Computed values

compound & space group & case & method & cubic force at classical thermal amplitudes (% of harmonic) & percent of heat-carrying phonon scattering due to four-phonon processes & off-diagonal contribution to lattice thermal conductivity in percent \\
\hline
Mg3ZnO4 & Cmmm & at 600 K & r2SCAN & 20 & 20 & 11 \\
Y6MnSn2S14 & #143 & T = 300 K & r2SCAN & 18 & 8 & 21 \\
Cr4SnSe8 & F-43m & at 300 K & r2SCAN & 18 & 3 & 2 \\
Na2Cu3Ge4O12 & P-1 & at 300 K & r2SCAN & 17 & 21 & 18 \\
SrMnN2 & #14 & T = 600 K & r2SCAN & 26 & 16 & 32 \\
Ca2NCl & R-3m & at 300 K & r2SCAN & 16 & 11 & 2 \\
CuPtPS2 & #36 & T = 600 K & r2SCAN & 20 & 18 & 2 \\
ZnS & P3m1 & at 600 K & r2SCAN & 28 & 31 & 5 \\